Simulation summary

[r2SCAN meta-GGA] ReP2 (0 0 1) (space group C2/m): work function Φ = 5.67 eV